First-principles data

[r²SCAN+rVV10] MeOH adsorbed on amorphous HfO2 with 6.7 F per nm², coverage 0.84 per nm², intact (remark: one small patch, and a learned potential made the glass; the surface is metastable, as it has a lower form; a bond of the surface opens): shortest bond from adsorbate O to surface Hf = 2.21 angstrom, min. d(H···F), H-bond with the adsorbed molecule's O-H as the donor = 1.64 angstrom, largest Δd(O-H) on adsorption = 0.023 angstrom, largest Δd(C-O) on adsorption = 0.022 angstrom, largest Δd(C-H) on adsorption = -0.006 angstrom